DFT results

MoCrW₂O₁₂ (Cm) by CHGNet 0.3.0 (machine-learned potential) (remark: doubtful: it includes the strain energy of another functional's geometry) → alloy formation enthalpy from the Pm parent compounds WMoO₆ and WCrO₆ -10.53 meV atom⁻¹